{"compound": "Ag2CdGeS4", "space_group": "I-42m, #121", "method": "r2SCAN meta-GGA", "energy spacing of the two uppermost valence bands [eV]": 0.00}
{"compound": "Zr-Fe-Rh-In compound ZrFeRhIn", "space_group": "F-43m, #216", "method": "r2SCAN meta-GGA", "magnetization M [μ_B/atom]": 0.00}
{"compound": "LuMn2", "space_group": "Cmcm", "method": "r2SCAN meta-GGA", "volume per atom [Å3/atom]": 18.3}
{"compound": "magnesium carbonate", "space_group": "P321, #150", "method": "r2SCAN meta-GGA", "carbon 2p occupation number per atom": 1.4, "occupied C 2p band centre relative to the VBM [eV]": -6.01, "oxygen 2p occupation number per atom": 4.9, "occupied O 2p band centre relative to the VBM [eV]": -3.14}
{"compound": "strontium scandium platinum arsenide (Sr2ScPt3As4)", "space_group": "P-4m2, #115", "method": "r2SCAN meta-GGA", "average Bader volume of Sr [Å^3]": 18.4, "average Bader volume of Sc [Å^3]": 11.9, "average Bader volume of Pt [Å^3]": 24.3, "average Bader volume of As [Å^3]": 21.6}
{"compound": "C32H28Co3N6O10", "space_group": "P-1", "method": "r²SCAN+rVV10", "Curie–Weiss temperature [K]": -27}
{"compound": "MnW2Se2S4", "space_group": "Pc", "method": "r²SCAN+rVV10", "magnetization M [μ_B/atom]": 0.00}
{"compound": "C14H6N2O4", "space_group": "P-1, #2", "method": "r²SCAN+rVV10", "minimum H–N interatomic distance [Å]": 1.03, "minimum C–H interatomic distance [Å]": 1.08, "minimum C–O interatomic distance [Å]": 1.22, "d_NN(C–C) [Å]": 1.38}
{"compound": "Mg-Ir-Zn compound Mg2IrZn2", "space_group": "C2/c, #15", "method": "r2SCAN meta-GGA", "real relative permittivity (n² − k²) at 633 nm": -2.9, "imaginary part of the dielectric function at 633 nm": 17}
{"compound": "Cs-K-Zn-Sn compound CsK3Zn2Sn2", "space_group": "Pm, #6", "method": "HSE06 hybrid DFT", "calculated bandgap energy [eV]": 0.67}
{"compound": "chromium nitride (Cr3N2)", "space_group": "R-3c, #167", "method": "r2SCAN meta-GGA", "ε_2 at 3 eV excluding the intraband (Drude) term": 13, "ε_2 at 5 eV excluding the intraband (Drude) term": 7.3}
{"compound": "C16H12Cu2HgI4N2S", "space_group": "C2/c, #15", "method": "r²SCAN+rVV10", "mercury 5d occupation number per atom": 10, "occupied Hg 5d band centre relative to the VBM [eV]": -6.63, "carbon 2p occupation number per atom": 2.7, "occupied C 2p band centre relative to the VBM [eV]": -5.71, "sulfur 3p occupation number per atom": 3.9, "occupied S 3p band centre relative to the VBM [eV]": -4.81}
{"compound": "Zn3Ga12Al", "space_group": "P-1", "method": "r2SCAN meta-GGA", "zinc 3d occupation number per atom": 9.9, "DOS-weighted average of E − E_F over occupied Zn 3d states [eV]": -7.76, "gallium 4s occupation number per atom": 1.2, "DOS-weighted average of E − E_F over occupied Ga 4s states [eV]": -5.86, "gallium 4p occupation number per atom": 2.1, "DOS-weighted average of E − E_F over occupied Ga 4p states [eV]": -4.14}
{"compound": "Sr2ZnCoO2Se2", "space_group": "P3m1, #156", "method": "r2SCAN meta-GGA", "in-plane (ab) electron effective mass [mₑ]": 3.9}
{"compound": "Hf-V-Ir compound Hf2VIr3", "space_group": "R-3m, #166", "method": "r2SCAN meta-GGA", "L*": 81, "a* value": -1, "yellowness (b*)": -1, "C* value in CIELAB color space": 1}
{"compound": "Pb4Eu3BiO14", "space_group": "R-3m", "method": "r2SCAN meta-GGA", "on-site magnetic moment m_Eu [Bohr magnetons]": 6.01}
{"compound": "Sr-Ga-Sn compound SrGa4Sn2", "space_group": "C2/c, #15", "method": "r2SCAN meta-GGA", "V_zz at the Sr nucleus [×10²¹ V/m²]": -2.90, "electric field gradient asymmetry η at the strontium nucleus": 0.36, "abs(C_Q) for Sr [MHz]": 21.4, "Sr NQR frequency ν_NQR (highest line) [MHz]": 3.52, "V_zz at the Sn nucleus [×10²¹ V/m²]": -17.3, "electric field gradient asymmetry η at the tin nucleus": 0.19}
{"compound": "potassium bismuth indium chloride (KBiIn2Cl6)", "space_group": "R3, #146", "method": "r²SCAN+rVV10 shifted to the HSE06 gap", "n_o(589 nm)": 2.08, "refractive index n in the crystallographic c direction at λ = 589 nm": 2.07}
{"compound": "barium silver tantalum oxide (Ba3AgTa2O9)", "space_group": "C2/m, #12", "method": "HSE06 hybrid DFT", "calculated direct band gap [eV]": 2.03, "bandgap calculated with spin–orbit coupling (SOC) [eV]": 1.87}
{"compound": "sodium plutonium chloride (NaPuCl4)", "space_group": "P4/mmm, #123", "method": "r²SCAN+rVV10", "m*_DOS (electrons) [mₑ]": 10, "CB effective density of states at 300 K [cm⁻³]": 8.2e+20, "separation between the lowest conduction band and the next one of the same spin [eV]": 0.23, "exchange splitting between the conduction band minima of the two spin channels [eV]": 1.58, "effective mass of holes [mₑ]": 3.8, "hole density-of-states effective mass [mₑ]": 4.0}
{"compound": "La4Sn5Ge2", "space_group": "P2/m", "method": "r2SCAN meta-GGA", "remark": "metallic, and in good metals electrons carry most of the heat", "bulk modulus divided by modulus of rigidity": 1.95, "v_l [km s⁻¹]": 3.87, "v_t [km s⁻¹]": 2.14, "Debye sound velocity v_D [km s⁻¹]": 2.38, "T_Debye [K]": 232, "minimum lattice thermal conductivity κ_min [W/m·K]": 0.48}
{"compound": "Sc-Hf-Fe compound ScHf5Fe6", "space_group": "Immm, #71", "method": "r2SCAN meta-GGA", "ε_2 at 0.5 eV excluding the intraband (Drude) term": 1.8, "ε_2 at 0.75 eV excluding the intraband (Drude) term": 5.7, "ε_2 at 1 eV excluding the intraband (Drude) term": 16, "ε_2 at 1.25 eV excluding the intraband (Drude) term": 20, "ε_2 at 1.5 eV excluding the intraband (Drude) term": 21, "ε_2 at 2 eV excluding the intraband (Drude) term": 27}
{"compound": "LiCuNp2O2Se2", "space_group": "P-4m2, #115", "method": "r2SCAN meta-GGA", "m*_DOS (electrons) [mₑ]": 3.3, "CB effective density of states at 300 K [cm⁻³]": 1.5e+20, "separation between the lowest conduction band and the next one of the same spin [eV]": 0.00, "effective mass of holes [mₑ]": 12, "hole density-of-states effective mass [mₑ]": 10, "effective valence band density of states (300 K) [cm⁻³]": 8.1e+20}
{"compound": "gadolinium neptunium oxide (GdNpO4)", "space_group": "P4/mmm, #123", "method": "r2SCAN meta-GGA", "magnetization [T]": 1.36}
{"compound": "SrZn3In", "space_group": "I4mm", "method": "r2SCAN meta-GGA", "ΔH_f [eV per atom]": -0.29}
{"compound": "strontium zinc phosphide (Sr2Zn2P3)", "space_group": "C2/m, #12", "method": "r2SCAN meta-GGA", "K_0 [GPa]": 62}
{"compound": "Rb2CrI2Cl2", "space_group": "Cmce", "method": "r²SCAN+U+rVV10", "m*_DOS (electrons) [mₑ]": 4.0, "CB effective density of states at 300 K [cm⁻³]": 2e+20, "separation between the lowest conduction band and the next one of the same spin [eV]": 0.00, "exchange splitting between the conduction band minima of the two spin channels [eV]": 2.19, "effective mass of holes [mₑ]": 1.6, "hole density-of-states effective mass [mₑ]": 3.8}
{"compound": "SiTeI", "space_group": "C2/m, #12", "method": "r²SCAN+rVV10", "hull distance [meV/atom]": 25, "E_coh per atom [eV per atom]": 3.13, "ρ [g/cm^3]": 4.43, "formation energy with SOC [eV per atom]": -0.193}
{"compound": "SmMoO4Cl", "space_group": "C2/m, #12", "method": "r2SCAN meta-GGA", "effective mass of electrons in the [10−1] direction [mₑ]": 1.2, "electron effective mass along the b axis [mₑ]": 1.4, "electron effective mass m_e* at 23° to [101] [mₑ]": 2.0}
{"compound": "strontium copper gold antimonide (Sr2CuAuSb2)", "space_group": "P-6m2, #187", "method": "r²SCAN+rVV10", "reflectivity (450 nm) [%]": 49, "reflectivity (550 nm) [%]": 53, "reflectivity (633 nm) [%]": 52, "reflectivity (650 nm) [%]": 51}
{"compound": "cesium cerium yttrium selenide (Cs2CeYSe4)", "space_group": "P-3m1, #164", "method": "HSE06 hybrid DFT", "calculated bandgap energy [eV]": 2.74}
{"compound": "cesium gold uranium telluride (CsAuUTe3)", "space_group": "Cmcm, #63", "method": "r²SCAN+rVV10", "magnetization M [μ_B/atom]": 0.00}